Calculated properties

Within HSE06 + transition-state theory with r2SCAN prefactors, H interstitial in low-density amorphous InGaZnO₄ (4.75 g/cm³) (number of atoms: 168, sample index: 7) (remark: a learned potential made the glass; the activation energy is too high, to judge by measurements) is found to have a log10 of the defect's diffusivity in cm²/s (at 100 °C, Fermi level at the conduction band minimum, with trapping at charge -1) of -22.6, a log10 of the defect's diffusivity in cm²/s (at 200 °C, Fermi level at the conduction band minimum, with trapping at charge -1) of -18.0, a log10 of the defect's diffusivity in cm²/s (at 300 °C, Fermi level at the conduction band minimum, with trapping at charge -1) of -15.0 and a log10 of the defect's diffusivity in cm²/s (at 400 °C, Fermi level at the conduction band minimum, with trapping at charge -1) of -13.0.

Within r2SCAN + transition-state theory, interstitial H in amorphous Ga-Zn oxide (Ga:Zn = 1:1) (162-atom sample no. 1) (remark: a learned potential made the glass; the activation energy is too high, to judge by measurements) is found to have a log10 of the defect's diffusivity in cm²/s (at 100 °C, Fermi level at the conduction band minimum, with trapping at charge -1) of -16.7, a log10 of the defect's diffusivity in cm²/s (at 200 °C, Fermi level at the conduction band minimum, with trapping at charge -1) of -13.4, a log10 of the defect's diffusivity in cm²/s (at 300 °C, Fermi level at the conduction band minimum, with trapping at charge -1) of -11.2 and a log10 of the defect's diffusivity in cm²/s (at 400 °C, Fermi level at the conduction band minimum, with trapping at charge -1) of -9.7.

Within HSE06 (relaxed in HSE06) + transition-state theory with r2SCAN prefactors, oxygen vacancy (V_O) in amorphous indium gallium zinc oxide with In:Ga:Zn = 10:1:1 (number of atoms: 177, sample index: 2) (remark: a learned potential made the glass; not checked against measurements) is found to have a log10 of the defect's diffusivity in cm²/s (charge +2, at 100 °C) of -20.2, a log10 of the defect's diffusivity in cm²/s (charge +2, at 200 °C) of -16.3, a log10 of the defect's diffusivity in cm²/s (charge +2, at 300 °C) of -13.7 and a log10 of the defect's diffusivity in cm²/s (charge +2, at 400 °C) of -11.9.

an O vacancy in amorphous In-Ga oxide (In:Ga = 1:2) (180-atom sample no. 1) was studied in HSE06 + transition-state theory with r2SCAN prefactors (remark: a learned potential made the glass; not checked against measurements; a lower path may be missing), where its log10 of the defect's diffusivity in cm²/s (at 100 °C, Fermi level at the conduction band minimum, with trapping at charge 0) equals -18.0, its log10 of the defect's diffusivity in cm²/s (at 200 °C, Fermi level at the conduction band minimum, with trapping at charge 0) equals -14.2, its log10 of the defect's diffusivity in cm²/s (at 300 °C, Fermi level at the conduction band minimum, with trapping at charge 0) equals -11.7 and its log10 of the defect's diffusivity in cm²/s (at 400 °C, Fermi level at the conduction band minimum, with trapping at charge 0) equals -10.0.

oxygen vacancy point defect in non-crystalline Ga₂O₃ (averaged across samples) was studied in HSE06 (relaxed in HSE06) + transition-state theory with r2SCAN prefactors (remark: a learned potential made the glass; not checked against measurements), where its log10 of the defect's diffusivity in cm²/s (at 100 °C, Fermi level at the conduction band minimum, with trapping at charge 0) equals -33.1, its log10 of the defect's diffusivity in cm²/s (at 200 °C, Fermi level at the conduction band minimum, with trapping at charge 0) equals -26.3, its log10 of the defect's diffusivity in cm²/s (at 300 °C, Fermi level at the conduction band minimum, with trapping at charge 0) equals -21.8 and its log10 of the defect's diffusivity in cm²/s (at 400 °C, Fermi level at the conduction band minimum, with trapping at charge 0) equals -18.6.

Within DD-PBE0 + transition-state theory with r2SCAN prefactors, hydrogen interstitial defect in amorphous In-Ga-Zn oxide of metal composition In:Ga:Zn = 5:1:6 (number of atoms: 162, sample index: 3) (remark: a learned potential made the glass; the activation energy is too high, to judge by measurements) is found to have a log10 of the defect's diffusivity in cm²/s (charge +1, at 100 °C) of -18.2, a log10 of the defect's diffusivity in cm²/s (charge +1, at 200 °C) of -14.5, a log10 of the defect's diffusivity in cm²/s (charge +1, at 300 °C) of -12.2 and a log10 of the defect's diffusivity in cm²/s (charge +1, at 400 °C) of -10.6.

Within HSE06 (relaxed in HSE06) + transition-state theory with r2SCAN prefactors, hydrogen interstitial (H_i) in amorphous In-Ga oxide with In:Ga = 1:1 (number of atoms: 180, sample index: 7) (remark: a learned potential made the glass; the activation energy is too high, to judge by measurements) is found to have a log10 of the defect's diffusivity in cm²/s (charge +1, at 100 °C) of -22.9, a log10 of the defect's diffusivity in cm²/s (charge +1, at 200 °C) of -18.3, a log10 of the defect's diffusivity in cm²/s (charge +1, at 300 °C) of -15.2 and a log10 of the defect's diffusivity in cm²/s (charge +1, at 400 °C) of -13.1.

hydrogen interstitial defect in amorphous In-Ga-Zn oxide of metal composition In:Ga:Zn = 2:1:1 (number of atoms: 171, sample index: 8) was studied in HSE06 (relaxed in HSE06) + transition-state theory with r2SCAN prefactors (remark: a learned potential made the glass; the activation energy is too high, to judge by measurements), where its log10 of the defect's diffusivity in cm²/s (charge +1, at 100 °C) equals -23.1, its log10 of the defect's diffusivity in cm²/s (charge +1, at 200 °C) equals -18.6, its log10 of the defect's diffusivity in cm²/s (charge +1, at 300 °C) equals -15.6 and its log10 of the defect's diffusivity in cm²/s (charge +1, at 400 °C) equals -13.5.

Within HSE06 (relaxed in HSE06) + transition-state theory with r2SCAN prefactors, hydrogen interstitial defect in amorphous In-Ga-Zn oxide of metal composition In:Ga:Zn = 5:1:3 (number of atoms: 168, sample index: 5) (remark: a learned potential made the glass; the activation energy is too high, to judge by measurements) is found to have a log10 of the defect's diffusivity in cm²/s (charge +1, at 100 °C) of -22.0, a log10 of the defect's diffusivity in cm²/s (charge +1, at 200 °C) of -17.4, a log10 of the defect's diffusivity in cm²/s (charge +1, at 300 °C) of -14.3 and a log10 of the defect's diffusivity in cm²/s (charge +1, at 400 °C) of -12.2.

Within HSE06 + transition-state theory with r2SCAN prefactors, interstitial H in amorphous In-Ga-Zn oxide (In:Ga:Zn = 1:1:2) (mean over samples) (remark: a learned potential made the glass; the activation energy is too high, to judge by measurements) is found to have a log10 of the defect's diffusivity in cm²/s (charge +1, at 100 °C) of -17.9, a log10 of the defect's diffusivity in cm²/s (charge +1, at 200 °C) of -14.4, a log10 of the defect's diffusivity in cm²/s (charge +1, at 300 °C) of -12.2 and a log10 of the defect's diffusivity in cm²/s (charge +1, at 400 °C) of -10.7.

Within DD-PBE0 + transition-state theory with r2SCAN prefactors, hydrogen interstitial defect in amorphous In-Ga-Zn oxide of metal composition In:Ga:Zn = 2:1:2 (number of atoms: 161, sample index: 1) (remark: a learned potential made the glass; the activation energy is too high, to judge by measurements) is found to have a log10 of the defect's diffusivity in cm²/s (charge +1, at 100 °C) of -16.2, a log10 of the defect's diffusivity in cm²/s (charge +1, at 200 °C) of -12.9, a log10 of the defect's diffusivity in cm²/s (charge +1, at 300 °C) of -10.8 and a log10 of the defect's diffusivity in cm²/s (charge +1, at 400 °C) of -9.4.

Within HSE06 + transition-state theory with r2SCAN prefactors, interstitial H in amorphous In-Ga-Zn oxide (In:Ga:Zn = 1:1:4) (156-atom sample no. 4) (remark: a learned potential made the glass; the activation energy is too high, to judge by measurements) is found to have a log10 of the defect's diffusivity in cm²/s (charge +1, at 100 °C) of -15.2, a log10 of the defect's diffusivity in cm²/s (charge +1, at 200 °C) of -12.3, a log10 of the defect's diffusivity in cm²/s (charge +1, at 300 °C) of -10.4 and a log10 of the defect's diffusivity in cm²/s (charge +1, at 400 °C) of -9.1.